PBEsol predicts that Sc6Al2CO (Fm-3m) has a ν (Hill average) of 0.190, a polycrystalline longitudinal sound velocity of 8.008 km s⁻¹, a polycrystalline transverse sound velocity of 4.953 km s⁻¹ and a θD^el of 632.0 K. PBEsol predicts that CsLiSO4 (F-43m) has a ν (Hill average) of 0.294, a polycrystalline longitudinal sound velocity of 4.512 km s⁻¹, a polycrystalline transverse sound velocity of 2.438 km s⁻¹ and a θD^el of 316.1 K. PBEsol predicts that RbNa2P (Fm-3m) (remark: doubtful: two programs disagree under PBEsol) has a ν (Hill average) of 0.304, a polycrystalline longitudinal sound velocity of 3.732 km s⁻¹, a polycrystalline transverse sound velocity of 1.981 km s⁻¹ and a θD^el of 227.0 K. HSE06 predicts that V3PdN (Pm-3m) has a ν (Hill average) of 0.419, a polycrystalline longitudinal sound velocity of 6.428 km s⁻¹, a polycrystalline transverse sound velocity of 2.396 km s⁻¹ and a θD^el of 356.1 K. HSE06 predicts that CoRu7 (Fm-3m) has a ν (Hill average) of 0.232, a polycrystalline longitudinal sound velocity of 7.239 km s⁻¹, a polycrystalline transverse sound velocity of 4.276 km s⁻¹ and a θD^el of 601.5 K. SOGGA predicts that HfNi3 (Pm-3m) has a ν (Hill average) of 0.307, a polycrystalline longitudinal sound velocity of 5.222 km s⁻¹, a polycrystalline transverse sound velocity of 2.757 km s⁻¹ and a θD^el of 397.4 K. HSE06 gives LaAu3B (Pm-3m) a ν (Hill average) of 0.431, a polycrystalline longitudinal sound velocity of 3.317 km s⁻¹, a polycrystalline transverse sound velocity of 1.156 km s⁻¹ and a θD^el of 146.4 K. vdW-DF3-opt2 predicts that Sc3GeO (Pm-3m) has a ν (Hill average) of 0.344, a polycrystalline longitudinal sound velocity of 5.996 km s⁻¹, a polycrystalline transverse sound velocity of 2.925 km s⁻¹ and a θD^el of 388.5 K.